## CeCuGa3 in I4mm
DFT (r2SCAN) results
4s-projected electron count per Ga site in the occupied bands: 1.1
occupied Ga 4s band center relative to the Fermi level: -6.47 eV
4p-projected electron count per Ga site in the occupied bands: 2.1
occupied Ga 4p band center relative to the Fermi level: -3.15 eV